| Compound | Case | Theory | Remark | Result |
|---|---|---|---|---|
| reduced-density amorphous InGaZnO4 (ρ = 5.24 g cm⁻³) | O atom (bonded to 2 Ga and 1 Zn at 1.83 to 1.94 Å), defect-free, quenched sample 4 | r2SCAN with semicore states | such values missed their lab check; a learned potential made the glass | C_Q (e²qQ/h) of ¹⁷O 4.90 MHz |
| α-quartz silicon dioxide | interstitial Au atom, net spin 0 μB at charge +1 and 1 μB at charge 0 | HISS | one charge is never the lowest (negative U) | ΔQ (+1/0) 7.48 amu^½ Å; max. atomic displacement, +1/0 0.44 Å |